First-principles data

HSE06 hybrid DFT predicts that Ba2AuAl7 intermetallic (P-4m2) has a calculated energy band gap of 0.00 eV.

vdW-DF-C09 gives Ni3Pd intermetallic (I4/mmm) (keeping the Pt3Pd lattice) a DOS within ~0.2 eV of E_F of 2.216 states/eV per atom, a mean magnitude of the group velocity on the Fermi surface of 1.918 10⁵ m/s, a spin polarisation near the Fermi level of -83.79 % and a maximum site-projected spin moment of 0.783 μ_B.